| Compound | Symmetry | Case | Theory | Remark | Result |
|---|---|---|---|---|---|
| La₆AuZn | I4/mmm | - | r2SCAN | - | highest pure quadrupole resonance frequency of zinc 2.41 MHz |
| La2Sc2Ge2N | I4/mmm | - | r2SCAN | - | total magnetic moment per atom 0.00 μB per atom |
| La4InSi | P21/m | - | r2SCAN | - | V_zz(In) 1.57 ×10²¹ V/m²; asymmetry parameter of the electric field gradient at In 0.37; In NQCC (absolute value) 29.3 MHz; highest pure quadrupole resonance frequency of indium 4.84 MHz; asymmetry parameter of the electric field gradient at Si 0.46 |
| Rb2OsI2Br4 | Fmmm | 189Os Mössbauer spectrum | r²SCAN+rVV10 | - | e²qQ for Os 23.17 mm/s; V_zz(Os) 32.5 ×10²¹ V/m²; asymmetry parameter of the electric field gradient at Os 0.09 |
| Sr₅Bi₂Te₂S₆ | P-3m1 | - | r²SCAN with spin–orbit coupling | The undoped crystal's own electrons and holes change the coefficient by 10 μV/K or more up to 10¹⁸ per cm³ at 600 K and up to 10¹⁹ at 900 K, and the second set's often at heavier doping and lower temperature too. Those values, of which some even have their sign reversed, hang on the gap, and on giving electrons and holes the same relaxation time. r2SCAN usually makes a gap too narrow. HSE06 gives these bands a gap of 0.61 eV | undoped thermopower at room temperature with ∇T along c 181 μV K⁻¹ |
| MoCo₂Zn₂ | Cmmm | - | r2SCAN | - | antiferromagnetic-to-paramagnetic transition temperature 420 K |
| ScAuIn₂ | P4/mmm | - | r2SCAN | - | Au NQCC (absolute value) 77.8 MHz; highest pure quadrupole resonance frequency of gold 38.9 MHz |
| GePO₃F | P2₁/c | - | r²SCAN+rVV10 | - | u_rms(O) along a at 298 K 0.115 Å; u_rms(O) along b at 298 K 0.127 Å; rms thermal displacement of O atoms parallel to c at 298 K 0.137 Å; u_rms(F) along a at 298 K 0.159 Å; u_rms(F) along b at 298 K 0.144 Å; rms thermal displacement of F atoms parallel to c at 298 K 0.133 Å |
| Yb₇Au₃ | P6₃mc | - | r2SCAN | - | V_zz(Au) 15.1 ×10²¹ V/m²; asymmetry parameter of the electric field gradient at Au 0.32; Au NQCC (absolute value) 200 MHz; highest pure quadrupole resonance frequency of gold 101 MHz |
| Ni2Pd3Au | P4/mmm | - | r²SCAN with spin–orbit coupling | - | magneto-crystalline anisotropy energy density K_MCA -0.32 MJ/m³; magnetocrystalline anisotropy (MCA) -0.085 meV per magnetic atom |
| AuSbS | P2₁3 | - | r2SCAN | - | V_zz(Au) -1.62 ×10²¹ V/m²; asymmetry parameter of the electric field gradient at Au 0.00; Au NQCC (absolute value) 21.5 MHz; highest pure quadrupole resonance frequency of gold 10.7 MHz |
| MnRh₂Ir | I4/mmm | Mössbauer hyperfine parameters of 193Ir | r2SCAN | - | Ir quadrupole splitting -0.21 mm/s; V_zz(Ir) -1.36 ×10²¹ V/m²; asymmetry parameter of the electric field gradient at Ir 0.00 |
| monoclinic Ni₃Sn₄(100) on tetragonal AgTcO₄(101) | - | - | r²SCAN+rVV10 | this method failed a lab check: work of separation | work of separation W_sep 1.14 J/m2 |
| NbCoRu2 | P4/mmm | - | r2SCAN | - | antiferromagnetic-to-paramagnetic transition temperature 339 K; mean-field estimate of the ordering temperature 428 K; spin-wave velocity along the fastest direction 78 km s⁻¹ |
| dibarium nitride (Ba₂N) | C2/m | - | r²SCAN+rVV10 | - | d_NN(Ba–N) 2.70 Å |
| IrCu₃Zn₄ | Pmma | - | r2SCAN | - | V_zz(Ir) 10.8 ×10²¹ V/m²; asymmetry parameter of the electric field gradient at Ir 0.42; Ir NQCC (absolute value) 214 MHz; highest pure quadrupole resonance frequency of iridium 110 MHz |
| BaSrMgP₂ | Cmc2₁ | - | r²SCAN with spin–orbit coupling | - | S_undoped(600 K) -452 μV K⁻¹ |
| orthorhombic BaTiO₃(100)/tetragonal LiOH(001) | - | - | r²SCAN+rVV10 with HSE06 band edges | - | valence band lineup (BaTiO₃ measured from LiOH) 0.77 eV; conduction band lineup (BaTiO₃ measured from LiOH) -1.90 eV |
| CsBa₂Cr₂H₁₁ | I4/mmm | - | r²SCAN with spin–orbit coupling | - | magneto-crystalline anisotropy energy density K_MCA -0.014 MJ/m³; magnetocrystalline anisotropy (MCA) -0.011 meV per magnetic atom |
| FeSn₃(PO₄)₆ | R3 | - | r²SCAN+U shifted to the HSE06 gap | - | optical absorption coefficient for vertical transitions at a wavelength of 589 nm 12 per μm |
| C49 ZrSi₂(010) on orthorhombic MgGeN₂(100) | - | - | r²SCAN+rVV10 | this method failed a lab check: work of separation | work of separation W_sep 2.26 J/m2 |
| single-layer Bi₂Se₃ contacted by Cd(0001) | - | - | r²SCAN+rVV10 with HSE06 band edges | this method failed a lab check: a barrier's change between two contacts, against spectra | n-type barrier height -0.962 eV; p-type barrier height 1.734 eV |
| rhombohedral lanthanum oxyfluoride | - | O on the F site, optimal growth conditions for forming the defect | r²SCAN with HSE06 band edges | - | formation energy with the Fermi level at midgap -0.76 eV |
| ZrNiIrZn | I-4m2 | - | r2SCAN | - | V_zz(Ir) 2.33 ×10²¹ V/m²; asymmetry parameter of the electric field gradient at Ir 0.00; Ir NQCC (absolute value) 46.0 MHz; highest pure quadrupole resonance frequency of iridium 23.0 MHz |